Calculated properties

Compound	Case	Theory	Remark	E_coads (both molecules before reaction, negative when bound) [eV]
amorphous SiO2 surface with 1.4 free OH/nm²	etch step (*O)2SiF2 + HF(g) + HF(g) → (*O)SiF3 + *OH + HF(g) (HF breaking the Si-O back bond, with a second HF as the proton's relay; once the site has reacted with 1 HF), at the silicon atom that originally has 1.58 and 1.58 Å Si-F bonds and 1.59 and 1.61 Å Si-O bonds, losing the 1.59 Å bond, 1.45 nm² per cell	RPBE//r2SCAN+rVV10	not checked against measurements; one patch of a glass that a learned potential made; one site of one small amorphous model; the surface is metastable, as it has a lower form	-0.34